Calculated properties

Task: estimate the LAK on r²SCAN geometries result for a Ga atom (bonded to 4 O; 3.49 Å from the defect) at interstitial H (charge -1; as a hydroxyl; nearest metals Zn at 2.6 Å, In at 2.6 Å, In at 2.7 Å, Ga at 3.0 Å and In at 3.4 Å) in a-InGaZnO4 (cooling rate 270 K/ps) (remark: such values missed their lab check; a learned potential made the glass; metals trap two of the electrons, and in HSE06 such forms are almost never as stable as charge +1).
Answer: C_Q(⁷¹Ga) 19.9 MHz